Calculated properties

Formula; Space group; Functional; Remark; Mixing enthalpy with respect to Fm-3m HfC and Fm-3m ZrC [meV/atom]
ordered Hf0.75Zr0.25C; Pm-3m, cubic; r2SCAN+rVV10; doubtful: it includes the strain energy of another functional's geometry; 4.536
HfZrC2; P4/mmm; r2SCAN+rVV10; doubtful: it includes the strain energy of another functional's geometry; 5.992